beta-Ga2Se3 in Cc, monoclinic / M05-2X / calculated energy gap 4.69 eV [experimental value: band gap = 1.96 eV (β, 300 K, indirect, electroabsorption)]
rhombohedral Co1 Rh3 S4 Sb4 in R3, rhombohedral / GW (G0W0@r2SCAN) / calculated energy gap 1.46 eV